Q: What does r2SCAN+rVV10 give for GaN in the NaCl (B1) structure containing 25% beryllium and 25% hafnium on the metal sites (zero external stress, random alloy modelled by one Ga24Be12Hf12N48 SQS)?
A: The average AIM (Bader) charge of Ga is 1.69 e, the average AIM (Bader) charge of Hf is 2.44 e, the average AIM (Bader) charge of Be is 1.73 e and the average AIM (Bader) charge of N is -1.89 e.

Q: What does r2SCAN+rVV10 give for GaN in the NaCl (B1) structure containing 12.5% zinc and 12.5% tin on the metal sites (zero external stress, random alloy modelled by one Ga36Zn6Sn6N48 SQS)?
A: The average AIM (Bader) charge of Ga is 1.74 e, the average AIM (Bader) charge of Sn is 2.24 e, the average AIM (Bader) charge of Zn is 1.21 e and the average AIM (Bader) charge of N is -1.74 e.

Task: estimate the r2SCAN+rVV10 result for Ga-doped, O-deficient tetragonal ZrO2 (P42/nmc) with Ga on 6.25% of cation sites and compensating vacancies on 1.56% of O sites (epitaxially strained to the (111) plane of the polar phase at 0% biaxial strain, in its own lowest-energy orientation, single Zr30Ga2O63 SQS).
Answer: average AIM (Bader) charge of Ga 1.99 e